DFT results

PtMo4Ta5 in P4/mmm, (110) surface plane, 4.6 Å film by DFT-PBEsol -> DOS near EF (about ±0.2 eV) 1.102 states/eV per atom
AgMg2BaSi in I4mm, neutral silver vacancy defect (VAg), 25-atom cell by DFT-HSE06 -> DOS near EF (about ±0.4 eV) 0.386 states/eV per atom
WNb2TaP4 in Pmm2, neutral nitrogen interstitial (N(i)), 32-atom cell by r2SCAN+SOC (remark: doubtful: the average over energy may be far from the value at the Fermi level itself, and can even change the other way) -> DOS near EF (about ±0.4 eV) 0.318 states/eV per atom
V3Pt5 in Amm2 by DFT-r2SCAN -> ρ 16.30 g/cm^3, mean NN distance 2.675 Å, a 4.423 Å, b 5.438 Å, unit-cell edge length c 9.555 Å, average distance between Pt and its 12 nearest neighbours 2.732 Å
InAuZr, thin film exposing the (10-10) face, about 12 Å thick (on the ordered crystal's own axes), with Ag for the outermost Au by optB88-vdW -> electron work function 4.10 eV
Ni6HfSi6 in P6/mmm, (10-11) surface plane, 3.7 Å film by SOGGA -> DOS near EF (about ±0.2 eV) 0.840 states/eV per atom
Ni2SrSi in Pmmn, (100) surface plane, 7.9 Å film by DFT (LDA) -> electron work function 3.51 eV
VInCsCl6 in P312 by DFT-PBEsol (remark: not the ground state) -> lowest Γ-point phonon frequency excluding acoustic modes (imaginary reported as negative) 45.70 cm⁻¹
Y6Al2O in Fm-3m, (111) surface, 16.4 Å film by DFT-r2SCAN -> DOS near EF (about ±0.2 eV) 1.046 states/eV per atom
Cs2HOCl, thin film exposing the (010) face, about 9 Å thick (on the ordered crystal's own axes) by DFT-HSE06 -> computed minimum vertical band gap 4.652 eV
Mn3Ga4 in R-3m, (10-11) surface, 10.6 Å film by DFT-r2SCAN -> net spin moment 1.46 μ_B/atom
tantalum(IV) sulfide in R-3m by r2SCAN+D3(BJ) -> stiffness matrix element C33 49.89 GPa, stiffness matrix element C44 7.58 GPa, Voigt-Reuss-Hill Poisson ratio ν_VRH 0.268